1. PH3 adsorbed on amorphous SiO2 with 4.1 OH per nm², coverage 0.69 per nm², intact: RPBE-D3//r2SCAN+rVV10 (remark: the same calculation in r2SCAN+rVV10 missed its lab check; one small patch, and a learned potential made the glass; the surface is metastable, as it has a lower form) adsorption energy (negative if bound) -0.47 eV